The reaction [C6H6N]* + GaMe3 → Me* + [C6H6N]GaMe2 (GaMe3 = trimethylgallium) at a full inhibitor layer of aniline (bound by aniline + OH* → C6H6N* + H2O; 4.2 per nm²) on amorphous HfO2 with 6.7 OH per nm² (1.19 nm² cell) was studied in HSE06-D3(BJ)//r2SCAN+rVV10 (remark: not checked against measurements; one patch of a glass that a learned potential made), where its reaction energy to the adsorbed products, relative to the separated reactants equals 1.05 eV and its ΔEr for non-interacting reactants going to non-interacting products equals 0.77 eV.

Tetrakis(dimethylamido)hafnium adsorbed on a full inhibitor layer of pinacolborane (bound by HBpin → BC6H12O2* + ½ H2; 2.7 per nm²) on W(110) (clean surface) (1.48 nm² cell, gas at 10 Pa) was studied in transition-state theory on r2SCAN+rVV10 (remark: not checked against measurements; with estimated vibrations), where its log10(equilibrium coverage) of the molecularly adsorbed species at 250 °C, as a fraction of sites and with reactions neglected equals -8.7.